{"compound": "α-GeSe", "space_group": "Pnma", "system": "temperature: 300, bands: hse06, carriers: holes, doping: 19", "method": "strained cells' stresses (r²SCAN+D4)", "longitudinal modulus, as AMSET was given it [GPa]": 52}
{"compound": "Sn5Ba3", "space_group": "Cmcm", "system": "(111)-oriented surface", "method": "r2SCAN", "work function [eV]": 2.39}
{"compound": "Cu2Ga2TeSe3", "space_group": "C2", "method": "AMSET without the carriers' screening of phonons (r²SCAN's bands fitted to HSE06's, with spin-orbit coupling)", "share of polar phonons in the pure crystal's scattering of holes at 600 K [%]": 95, "ratio of the best axis's peak power factor with holes at 600 K by AMSET to the worst axis's at that doping": 1.1, "peak power factor with holes at 600 K by AMSET along the best axis [μW/(cm K²)]": 24.4, "conductivity with 10¹⁹ holes per cm³ at 600 K by AMSET [S/cm]": 48, "mobility with 10¹⁹ holes per cm³ at 600 K by AMSET [cm²/(V s)]": 30}
{"compound": "Zr2Ta2C3", "space_group": "C2/m", "method": "r2SCAN", "magnetic moment [μB per atom]": 0.00}
{"compound": "La3As2Se", "space_group": "Immm", "method": "r²SCAN+rVV10", "volume [Å³ per atom]": 29.0}
{"compound": "InCd3Au2", "space_group": "P3m1", "method": "r2SCAN", "density [g/cm³]": 10.66, "energy above competing phases [meV/atom]": 94, "cohesive energy [eV/atom]": 2.21, "states at Fermi level [per eV per atom]": 0.32}
{"compound": "PtFeCa2O6", "space_group": "P21/c", "method": "r²SCAN+U", "remark": "without scattering by electrons or spins", "lattice thermal conductivity along a at 300 K by the Boltzmann equation in r2SCAN+U [W/(m K)]": 5.03, "lattice thermal conductivity along b at 300 K by the Boltzmann equation in r2SCAN+U [W/(m K)]": 5.08, "lattice thermal conductivity along c at 300 K by the Boltzmann equation in r2SCAN+U [W/(m K)]": 5.52, "lattice thermal conductivity in its best direction at 300 K by the Boltzmann equation in r2SCAN+U [W/(m K)]": 5.70, "mean lattice thermal conductivity with one isotope of each element at 300 K by the Boltzmann equation in r2SCAN+U [W/(m K)]": 5.29}
{"compound": "Sn2Ni2NbSc", "space_group": "R3m", "method": "strained cells' stresses (r²SCAN)", "longitudinal modulus, as AMSET was given it [GPa]": 232}
{"compound": "FeSrTeO6", "space_group": "C2", "method": "r2SCAN", "volume [Å³ per atom]": 13.7}
{"compound": "ZnCdCa14O16", "space_group": "Pmmm", "method": "r²SCAN+U", "magnetic moment [μB per atom]": 0.00}
{"compound": "CrVO4-type indium phosphate", "space_group": "Cmcm", "experimental value": "refractive index 1.608 (orthorhombic, least principal value)", "method": "B3LYP, of the electrons alone, at long wavelengths", "birefringence": 0.029, "refractive index": 1.714}
{"compound": "calcium diantimonide (CaSb2)", "space_group": "C2/m", "method": "r²SCAN+rVV10, for the best-conducting or the mean polarisation", "remark": "above a zero of ε1 at 0.76 eV that is too damped to count", "energy of the lowest plasmon for the best-conducting or the mean polarisation [eV]": 13.43}
{"compound": "double perovskite MoNiBa2O6", "space_group": "Fm-3m", "system": "temperature: 300", "method": "r²SCAN+U", "share of the heat-carrying phonons' scattering that is by four-phonon collisions at 300 K by the Boltzmann equation in r2SCAN+U [%]": 7.0, "free path beyond which half of the heat is carried at 300 K by the Boltzmann equation in r2SCAN+U [nm]": 32.2}
{"compound": "beta-NaFeO2-type zinc germanium nitride", "system": "wavelength: 355, thickness: 2000, diameter: 50, bias: 3, gap: HSE06, bands: semilocal, electron mobility: 390", "method": "a photodiode's simulation (drift-diffusion from r²SCAN and HSE06, with an input set by hand)", "remark": "with an input set by hand", "photodiode bandwidth [GHz]": 15.05, "quantum efficiency at 355 nm [%]": 100, "bandwidth-efficiency product [GHz]": 15.04, "saturation current density [A/cm²]": 1019.5}
{"compound": "TiTaSi", "space_group": "Fmmm", "method": "r2SCAN", "bulk modulus [GPa]": 189}
{"compound": "monoclinic LaTaO4", "space_group": "P21/c", "method": "HSE06", "formation energy [eV per atom]": -3.36}
{"compound": "Mg4RbAs2P", "space_group": "P4/mmm", "method": "a thermal average over PBEsol's bands (fitted to HSE06's)", "electrons' conductivity mass on HSE06's bands [mₑ]": 0.386}
{"compound": "orthorhombic Ca3AsN", "method": "r²SCAN+rVV10", "lattice thermal conductivity in its best direction at 300 K by the Boltzmann equation in r2SCAN [W/(m K)]": 2.44}
{"compound": "AlInAg2Se4", "space_group": "I-4", "system": "temperature: 600, bands: hse06, carriers: holes, doping: 19", "method": "r²SCAN's bands fitted to HSE06's (with spin-orbit coupling)", "band gap of the bands used, in HSE06 with spin-orbit coupling [eV]": 1.57}
{"compound": "Mn3Co4Al", "space_group": "I4/mmm", "system": "(314) surface", "method": "r2SCAN", "surface energy [J/m²]": 2.56}
{"compound": "barium manganate(V) (Ba3Mn2O8)", "space_group": "R-3m", "method": "HSE06", "theoretical least direct gap [eV]": 3.55, "theoretical band gap with spin-orbit coupling [eV]": 3.50}
{"compound": "ordered Sn0.5Ge0.5", "space_group": "F-43m", "method": "r2SCAN", "bulk modulus [GPa]": 54}
{"compound": "AgAlTeS", "space_group": "Cc", "method": "HSE06, on the structure from r²SCAN+rVV10, of the electrons alone, at long wavelengths", "birefringence in HSE06": 0.088, "refractive index in HSE06": 2.495}
{"compound": "SnLiP", "space_group": "R-3m", "method": "HSE06", "remark": "without scattering by electrons; metallic, and in good metals electrons carry most of the heat; the lattice part leaves out scattering by electrons, so may be too high", "lattice thermal conductivity along a at 300 K by the Boltzmann equation in HSE06 [W/(m K)]": 3.94, "lattice thermal conductivity along b at 300 K by the Boltzmann equation in HSE06 [W/(m K)]": 3.94, "lattice thermal conductivity along c at 300 K by the Boltzmann equation in HSE06 [W/(m K)]": 2.66, "mean lattice thermal conductivity with one isotope of each element at 300 K by the Boltzmann equation in HSE06 [W/(m K)]": 3.59, "lattice thermal conductivity in its best direction at 300 K by the Boltzmann equation in HSE06 [W/(m K)]": 3.94}